crystal & symmetry & theory & result \\
\hline
NbWMo & Fmm2 & DFT (r2SCAN) & width of the hyperbolic range of photon energy 0.00 eV; chroma C* 2; lightness L* 80.6; redness a* 2; yellowness b* 0.0; least plasma energy over polarisations 7.18 eV \\
Zr$_2$Se & Pnnm & r²SCAN+rVV10 & width of the hyperbolic range of photon energy 0.00 eV; chroma C* 3; lightness L* 77; redness a* 0.00; yellowness b* 3; least plasma energy over polarisations 1.61 eV \\
CaNi2Cu3 & P6/mmm & DFT (r2SCAN) & width of the hyperbolic range of photon energy 0.00 eV; chroma C* 8; lightness L* 77; redness a* 6; yellowness b* -6; least plasma energy over polarisations 4.51 eV \\
HfNb$_2$C & Cmmm & DFT (r2SCAN) & width of the hyperbolic range of photon energy 0.00 eV; chroma C* 2; lightness L* 77.5; redness a* 2; yellowness b* 1; least plasma energy over polarisations 3.05 eV \\
Li$_3$MgNi$_4$O$_8$ & R-3m & DFT (r2SCAN) & width of the hyperbolic range of photon energy 0.00 eV; chroma C* 3; lightness L* 56; redness a* 2; yellowness b* 1; share of sunlight that a flat surface absorbs 76 % \\
Ba$_2$ZnIn$_7$ & P-4m2 & r²SCAN+rVV10 & width of the hyperbolic range of photon energy 0.00 eV; chroma C* 3; lightness L* 82; redness a* 0.00; yellowness b* -3; least plasma energy over polarisations 2.52 eV \\
LiMgIn & P3m1 & DFT (r2SCAN) & width of the hyperbolic range of photon energy 0.00 eV; chroma C* 8; lightness L* 87; redness a* -2; yellowness b* -8; least plasma energy over polarisations 4.88 eV \\
ErMnNi$_4$ & F-43m & DFT (r2SCAN) & width of the hyperbolic range of photon energy 0.00 eV; chroma C* 9; lightness L* 84; redness a* 0.00; yellowness b* 9; least plasma energy over polarisations 3.64 eV \\
Ta$_4$FeGa & P3m1 & DFT (r2SCAN) & width of the hyperbolic range of photon energy 0.00 eV; chroma C* 2; lightness L* 80; redness a* 0.00; yellowness b* 2; least plasma energy over polarisations 2.40 eV \\
Heusler Rh$_2$MnPb & - & DFT (r2SCAN) & width of the hyperbolic range of photon energy 0.00 eV; chroma C* 4; lightness L* 74; redness a* 2; yellowness b* 4; least plasma energy over polarisations 4.68 eV \\
ZrMnPt$_6$ & P4/mmm & DFT (r2SCAN) & width of the hyperbolic range of photon energy 0.00 eV; chroma C* 2; lightness L* 82; redness a* 1; yellowness b* -1; least plasma energy over polarisations 4.00 eV \\
Y4In2O & I4/mmm & DFT (r2SCAN) & width of the hyperbolic range of photon energy 0.00 eV; chroma C* 6; lightness L* 73; redness a* 6; yellowness b* 3; share of sunlight that a flat surface absorbs 48 % \\
Y3Co2B2N3 & I4/mmm & DFT (r2SCAN) & width of the hyperbolic range of photon energy 0.00 eV; chroma C* 3; lightness L* 67; redness a* 0.00; yellowness b* 3; least plasma energy over polarisations 1.94 eV \\
HfCu & Cmcm & DFT (r2SCAN) & width of the hyperbolic range of photon energy 0.00 eV; chroma C* 10; lightness L* 79; redness a* -1; yellowness b* 10; least plasma energy over polarisations 3.58 eV \\
Fe13Sn2 & P-1 & DFT (r2SCAN) & width of the hyperbolic range of photon energy 0.00 eV; chroma C* 3; lightness L* 77.9; redness a* 1; yellowness b* 3; least plasma energy over polarisations 4.18 eV \\
Na$_2$Sr$_2$Ag$_{15}$ & R-3m & DFT (r2SCAN) & width of the hyperbolic range of photon energy 0.00 eV; chroma C* 4; lightness L* 93.7; redness a* 0.00; yellowness b* 3; least plasma energy over polarisations 5.53 eV \\